DFT results

Formula  Case  Theory  Remark  Result
(111) surface of silicon with every outermost atom terminated by a single hydrogen atom  etch step (*Si)SiHCl2 → *SiCl + SiHCl(g) (SiHCl leaving), in-plane cell area of 1.15 nm²  HSE06-D3(BJ)//r²SCAN+rVV10  its k-points omit Γ, so the gap may be too wide  calculated E$_{gap}$ (thin slab, incl. surface states, before reaction) 1.85 eV; highest occupied level of the slab relative to the vacuum level before reaction -5.60 eV; pre-reaction lowest unoccupied energy level of the slab with respect to vacuum -3.74 eV; calculated E$_{LUMO}$ − E$_{HOMO}$ of the reacted thin slab (surface states counted, any gas product removed) 1.85 eV; top of the slab's occupied states relative to vacuum at the end of the step, with any evolved gas removed -5.50 eV; vacuum-aligned lowest unoccupied level of the product slab, free of gaseous products -3.65 eV
α-quartz SiO$_{2}$(0001) with a silanol number of 9.7 OH/nm² (all geminal)  etch step (*O)2SiF2 + CF2(g) → (*O)SiF2-CF2-*O (CF2 inserting into the Si-O back bond), in-plane cell area of 1.44 nm²  HSE06-D3(BJ)//r²SCAN+rVV10  -  calculated E$_{gap}$ (thin slab, incl. surface states, before reaction) 7.41 eV; highest occupied level of the slab relative to the vacuum level before reaction -9.11 eV; pre-reaction lowest unoccupied energy level of the slab with respect to vacuum -1.70 eV; calculated E$_{gap}$ (thin slab, incl. surface states, TS) 6.89 eV; calculated band gap of the thin slab with adsorbed products, including surface states 7.38 eV
amorphous Si$_{3}$N$_{4}$ with NH$_{2}$ and NH surface densities of 4.3 and 4.3 nm⁻²  etch step (*N)2(*NH)Si(NH2) + H2O(g) → (*N)(*NH)Si(NH2)(OH) + *NH (H2O breaking the Si-N back bond (to *N)), Si site with initial Si-N bond lengths of 1.71, 1.71, 1.81 and 1.85 Å, cleavage of the 1.85 Å bond, 1.16 nm² surface cell  r²SCAN+rVV10  its edge-sharing tetrahedra may be unusually reactive; one patch of a glass that a learned potential made; one site of one small amorphous model; the surface is metastable, as it has a lower form  calculated band gap of the thin slab with adsorbed products, including surface states 4.03 eV